Calculated properties

## orthorhombic Ca2Cu4AlGe3 (calcium copper aluminum germanide) (C222, orthorhombic), Mn-on-Cu substitution (site 3 of 3), 1 in 12
r2SCAN results
density of states within about 0.4 eV of the Fermi energy: 0.382 states/eV per atom
spin polarization around the Fermi energy: -1.53 %
maximum spin magnetic moment on a single atom: 3.640 Bohr magnetons